{"formula": "K2CrNp2S6", "sg": "C2/m, No. 12", "xc": "r²SCAN+rVV10", "electric field gradient Vzz at K [×10²¹ V/m²]": -2.28, "electric field gradient asymmetry η at the potassium nucleus": 0.17, "K quadrupolar coupling constant CQ (absolute value) [MHz]": 3.33, "highest K NQR frequency [MHz]": 1.67, "electric field gradient Vzz at Cr [×10²¹ V/m²]": -1.02, "electric field gradient asymmetry η at the chromium nucleus": 0.63}
{"formula": "Cs2NaP7", "sg": "P21/c, No. 14", "xc": "r²SCAN+rVV10", "electric field gradient Vzz at Na [×10²¹ V/m²]": 0.76, "electric field gradient asymmetry η at the sodium nucleus": 0.65, "Na quadrupolar coupling constant CQ (absolute value) [MHz]": 1.91, "highest Na NQR frequency [MHz]": 1.02}
{"formula": "In4PbBi3", "sg": "I4/mcm, No. 140", "xc": "r²SCAN+rVV10", "electric field gradient Vzz at In [×10²¹ V/m²]": 1.38, "electric field gradient asymmetry η at the indium nucleus": 0.75, "In quadrupolar coupling constant CQ (absolute value) [MHz]": 25.8, "highest In NQR frequency [MHz]": 4.09}
{"formula": "NaLiPdF5", "sg": "C2/c, No. 15", "xc": "r2SCAN", "electric field gradient Vzz at Na [×10²¹ V/m²]": 1.79, "electric field gradient asymmetry η at the sodium nucleus": 0.06, "Na quadrupolar coupling constant CQ (absolute value) [MHz]": 4.50, "highest Na NQR frequency [MHz]": 2.25, "electric field gradient Vzz at Li [×10²¹ V/m²]": 0.06, "electric field gradient asymmetry η at the lithium nucleus": 0.24}
{"formula": "RhGaAl", "sg": "I4mm", "xc": "r2SCAN", "electric field gradient Vzz at Al [×10²¹ V/m²]": -1.02, "electric field gradient asymmetry η at the aluminum nucleus": 0.00, "Al quadrupolar coupling constant CQ (absolute value) [MHz]": 3.61, "highest Al NQR frequency [MHz]": 1.08}
{"formula": "Y2RuRh3Si4", "sg": "P-4m2, No. 115", "xc": "r2SCAN", "electric field gradient Vzz at Y [×10²¹ V/m²]": -4.77, "electric field gradient asymmetry η at the yttrium nucleus": 0.12, "electric field gradient Vzz at Ru [×10²¹ V/m²]": 1.79, "electric field gradient asymmetry η at the ruthenium nucleus": 0.00, "Ru quadrupolar coupling constant CQ (absolute value) [MHz]": 19.9, "highest Ru NQR frequency [MHz]": 5.97}
{"formula": "SrCuZn11", "sg": "C2/m, No. 12", "xc": "r2SCAN", "electric field gradient Vzz at Sr [×10²¹ V/m²]": 2.03, "electric field gradient asymmetry η at the strontium nucleus": 0.49, "Sr quadrupolar coupling constant CQ (absolute value) [MHz]": 15.0, "highest Sr NQR frequency [MHz]": 2.45, "electric field gradient Vzz at Cu [×10²¹ V/m²]": -0.48, "electric field gradient asymmetry η at the copper nucleus": 0.48}
{"formula": "TiFeGa2", "sg": "P4/mmm, No. 123", "xc": "r2SCAN", "electric field gradient Vzz at Ti [×10²¹ V/m²]": 2.14, "electric field gradient asymmetry η at the titanium nucleus": 0.00, "Ti quadrupolar coupling constant CQ (absolute value) [MHz]": 12.8, "highest Ti NQR frequency [MHz]": 2.74, "electric field gradient Vzz at Fe [×10²¹ V/m²]": 2.25, "electric field gradient asymmetry η at the iron nucleus": 0.00}
{"formula": "C12H8Ag2N8O6", "sg": "C2/c", "xc": "r²SCAN+rVV10", "electric field gradient Vzz at Ag [×10²¹ V/m²]": 12.4, "electric field gradient asymmetry η at the silver nucleus": 0.95}
{"formula": "NiHfTe2", "sg": "Cmce, No. 64", "xc": "r²SCAN+rVV10", "electric field gradient Vzz at Ni [×10²¹ V/m²]": -0.67, "electric field gradient asymmetry η at the nickel nucleus": 0.16, "Ni quadrupolar coupling constant CQ (absolute value) [MHz]": 2.61, "highest Ni NQR frequency [MHz]": 1.31, "electric field gradient Vzz at Hf [×10²¹ V/m²]": 20.8, "electric field gradient asymmetry η at the hafnium nucleus": 0.35}
{"formula": "Ca3Pd4", "sg": "R-3, No. 148", "xc": "r2SCAN", "electric field gradient Vzz at Ca [×10²¹ V/m²]": -1.28, "electric field gradient asymmetry η at the calcium nucleus": 0.56, "Ca quadrupolar coupling constant CQ (absolute value) [MHz]": 1.26, "highest Ca NQR frequency [MHz]": 0.261}
{"formula": "PbBiSbO6", "sg": "P-31c, No. 163", "xc": "r2SCAN", "electric field gradient Vzz at Sb [×10²¹ V/m²]": 4.16, "electric field gradient asymmetry η at the antimony nucleus": 0.00, "Sb quadrupolar coupling constant CQ (absolute value) [MHz]": 54.6, "highest Sb NQR frequency [MHz]": 16.4, "electric field gradient Vzz at O [×10²¹ V/m²]": -10.5, "electric field gradient asymmetry η at the oxygen nucleus": 0.29}